ZrSeTe [#24], -0.5% uniaxial deformation along [010]
functional: DFT-r2SCAN
threshold energy for strong absorption (10 per micrometer): 1.938 eV
reflectance (589 nm): 30.16 %
refractive index at 589 nm: 3.355
extinction coefficient k at 589 nm: 0.500
refractive index at 193 nm: 1.527
extinction coefficient k at 193 nm: 1.151

P4Se2S3 [C2/c], on the lattice of As4Se2S3
functional: r2SCAN-L
threshold energy for strong absorption (10 per micrometer): 1.525 eV
reflectance (589 nm): 28.66 %
refractive index at 589 nm: 3.115
refractive index at 193 nm: 2.089
extinction coefficient k at 193 nm: 1.360